Computed values

α-cristobalite SiO2(101) with 4.9 single silanols per nm², band of the O-H stretch of weakly hydrogen-bonded OH bonded to Hf and Si (one mode per cell) at the reacting site after the step O-HfBr3* + H2S → O-HfBr2(SH)* + HBr (earlier: HfBr4 binds at O-H and loses Br as HBr), 1.6 nm² cell / DFT (PBEsol) (remark: such values missed their lab check in r2SCAN+rVV10; the product may have lower forms) / harmonic wavenumber: 3361 cm-1